DFT results

Within r2SCAN+rVV10, 1T-NbTe2 (P-3m1) is found to have an E_exfol of 24.3 meV Å⁻² and an exfoliation energy without dispersion correction of 5.9 meV Å⁻².
Within DFT-PBEsol, RuPrSi (P4/nmm) (face: (0 0 1)) is found to have an area-weighted mean surface energy from the Wulff construction of 1.10 J m⁻², a fraction of the Wulff shape covered by the predominant {hkl} family of 52 %, an equilibrium morphology flatness of 2.62, an elongation ratio of the Wulff shape of 1, a Wulff crystal sphericity of 0.79 and a formation energy of a 5 nm nanoparticle of -0.558 eV per atom.
Within r2SCAN+rVV10, WN2 (Fd-3m) is found to have an E_f of -0.25 eV per atom.
Within DFT (r2SCAN), ZrHf2Sc2Si3 (P4/mbm) is found to have an E_f of -0.73 eV per atom.
Within r2SCAN0, HgCa16Ba7Br48 (Cm) is found to have an E_f of -2.37 eV per atom.
Within DFT (r2SCAN), VUNaO6 (P21/c) is found to have a net magnetic moment μ of 0.00 μB/atom.
Al2BeSiAs4 (Pc) was studied in DD-r2SCANH with spin-orbit coupling, where its DD-r2SCANH minimum direct gap minus fundamental gap equals 0.22 eV.
HfSrN2 (P4/nmm) was studied in DFT (r2SCAN), where its computed band gap equals 1.97 eV.
Al4Zn9Sb4Se9 (I-4) was studied in DFT (r2SCAN), where its computed minimum vertical gap between the valence and conduction bands equals 1.50 eV.
Within DFT (r2SCAN), the (061) surface of CuAl3PN5 (C2221) (remark: may be polar) is found to have a surface energy σ of 2.51 J m⁻².
Within r2SCAN+U+rVV10, CuN2O6 (P41212) is found to have a density of 2.97 g/cm3 and a decomposition energy ΔEd (compound minus competing phases) of -71 meV per atom.
Within r2SCAN+rVV10, CuDyBaTe3 (Cmcm) is found to have a bulk elastic modulus of 43 GPa.
Hf2Sc2CN3 (R-3m) was studied in DFT (r2SCAN), where its net magnetic moment μ equals 0.00 μB/atom.
Within r2SCAN+rVV10, MgYLa2O5Cl (Pcca) is found to have a mean atomic volume of 15.3 Å³ per atom.
Within DFT (r2SCAN), NbTi8Si15O47N (P1) is found to have a mean atomic volume of 11.8 Å³ per atom.
hcp Xe was studied in rev-vdW-DF2, where its mean atomic volume equals 59.9 Å³ per atom.
Ga4TlCs3Te8 (P2) was studied in DFT (r2SCAN), where its density equals 4.89 g/cm3 and its atomization energy per atom equals 2.86 eV per atom.
In7Cd6Ag4Li3S20 (I-4) was studied in DFT (r2SCAN), where its mean atomic volume equals 24.4 Å³ per atom.
Within DFT (r2SCAN), Al3Ti7B20 (Pmmm) is found to have a bulk elastic modulus of 245 GPa.
Within DFT (r2SCAN), a (101)-oriented Sn3TiCs12Te12 surface (P1) is found to have a surface energy σ of 0.22 J m⁻².
Within r2SCAN+U, TiFe2O5 (Cmc21) is found to have a largest atom-resolved magnetic moment of 3.89 μ_B, a magnetisation μ0M of 0.00 T and a FM stabilisation energy against the most favourable competing order of -159 meV per magnetic atom.
2H-CrS2 (P63/mmc) was studied in r2SCAN+rVV10, where its bulk elastic modulus equals 41 GPa.
The (112) surface of LaAuAl3 (I4mm) was studied in DFT (r2SCAN), where its surface energy σ equals 1.22 J m⁻².
Mn2Ta2SiP (Pmc21) was studied in r2SCAN+rVV10, where its mean atomic volume equals 13.5 Å³ per atom.
a (210)-oriented Ca3SbO surface (Pm-3m) was studied in DFT (r2SCAN), where its work function φ equals 2.99 eV.
Within DFT (r2SCAN), interstitial H in Pt3Cu4Be16Ge (R3m) is found to have a H binding energy (one added atom) of -1.07 eV, a relaxation volume of one H interstitial of 3.9 Å^3 and a change in total magnetic moment of the cell on adding one H atom of 0.00 μ_B.
A neutral Y vacancy defect (Vac_Y) in InRh2Y (Fm-3m) was studied in DFT (r2SCAN), where its change in total supercell magnetisation on introducing a vacancy equals 0.00 μ_B.
Within DFT (r2SCAN), Al3YO6 (C2/c) is found to have a rigidity modulus of 90 GPa and a Young's modulus of elasticity of 230 GPa.
Mo3Ga2N2 (P-6m2) was studied in DFT (r2SCAN), where its net magnetic moment μ equals 0.00 μB/atom.
Within r2SCAN+rVV10, PdSe2O6 (P21/c) is found to have a mean atomic volume of 13.9 Å³ per atom.
The (11-1) surface of Cd7Sb2Te4 (C2/c) was studied in r2SCAN+rVV10 (remark: perhaps lowered by a distortion), where its surface energy σ equals 0.43 J m⁻².
Within r2SCAN+U, AlMn2CuO6 (Ibca) is found to have a mean atomic volume of 9.7 Å³ per atom.